Computed values

compound & space group & method & calculated band gap E_g [eV] \\
\hline
ordered Mg0.5Hg0.5Ge0.5Si0.5As0.5P1.5 & P1, triclinic & DD-r2SCANH with spin-orbit coupling & 1.99 \\